{"compound": "Ir_3/NH-TiN(111) (full NH layer on the next N sites)", "system": "lowest-energy geometry found, no chemical reaction with the support", "method": "RPBE", "remark": "the same calculation in r2SCAN+rVV10 missed its lab check; rests on an intact structure that is metastable against reacting with the surface; an idealized termination", "binding energy per atom against isolated adatoms (positive if bound) [eV]": 0.87, "energy to detach one atom as an isolated adatom [eV]": 1.37, "energy per atom relative to the bulk metal [eV]": 3.29, "binding energy per atom against free atoms (positive if bound) [eV]": 3.24}
{"compound": "Pd_3 supported on the 0.25 ML (2×2) phase of hcp-bound O on Ru(0001)", "system": "lowest-energy geometry found, no chemical reaction with the support", "method": "RPBE", "remark": "the same calculation in r2SCAN+rVV10 missed its lab check; rests on an intact structure that is metastable against reacting with the surface", "binding energy per atom against isolated adatoms (positive if bound) [eV]": 0.04, "energy to detach one atom as an isolated adatom [eV]": 0.21, "binding energy per atom against free atoms (positive if bound) [eV]": 2.67}
{"compound": "Ru_2/SiO2(101) (α-cristobalite, 4.9 NH2 nm⁻²)", "system": "lowest-energy geometry found, no chemical reaction with the support", "method": "rev-vdW-DF2", "remark": "the same calculation in r2SCAN+rVV10 missed its lab check; may include a change of the surface itself; an atom lies within the surface; the surface is metastable, as it has a lower form", "binding energy per atom against isolated adatoms (positive if bound) [eV]": 0.55, "energy to detach one atom as an isolated adatom [eV]": 1.10}
{"compound": "a 2-atom Mo cluster on Si(111), with one H on each top Si atom", "system": "lowest form found, including any reaction with the surface", "method": "HSE06+D3(BJ)//r2SCAN+rVV10", "remark": "the same calculation in r2SCAN+rVV10 missed its lab check; it reacts with the surface, and a lower structure may well be missing", "binding energy per atom against isolated adatoms (positive if bound) [eV]": 0.65, "binding energy per atom against free atoms (positive if bound) [eV]": 3.01}